formula; space group; method; mean interband ε2 from 800 to 2500 nm
Sc6GaSb2; P-62m; DFT-r2SCAN; 19
Nb4ZnGa; P4/mcc; DFT-r2SCAN; 40
Ta2VRu5; Pbam; DFT-r2SCAN; 42
YFeNiP2; I-4m2; DFT-r2SCAN; 24
La3SnN2; Pmmn; r2SCAN+rVV10; 6.1
Co6GeSi; P4/mmm; DFT-r2SCAN; 12
Pd4Pt5Ag2; C2/m; DFT-r2SCAN; 70
IrInSn3; Pmma; DFT-r2SCAN; 28
Ti5Si2P2; Cmce; DFT-r2SCAN; 40
TiNbIrPt; Pmmm; DFT-r2SCAN; 23
Hf3Nb3Al2; Pmmm; DFT-r2SCAN; 41
V3Te4; C2/m; DFT-r2SCAN; 10
TiCoNi2; P4/mmm; DFT-r2SCAN; 29
Ti3W3B4; Amm2; DFT-r2SCAN; 31
Y2CuSi3; P6/mmm; DFT-r2SCAN; 18
Sc3NbPt12; P4/mmm; DFT-r2SCAN; 28
Th2Ni4ZnSi3; P-4m2; DFT-r2SCAN; 37
PrFe2Ge2; I4/mmm; DFT-r2SCAN; 27
CaAuSn; Imm2; DFT-r2SCAN; 15
Y3Pd12Ag; P4/mmm; DFT-r2SCAN; 23
MgZrSb2; Imm2; r2SCAN+rVV10; 22
SrAg2InSn; Imm2; DFT-r2SCAN; 18
La6Ru2PtCl3; C2/m; r2SCAN+rVV10; 14
CoNbTe5; Cmcm; r2SCAN+rVV10; 21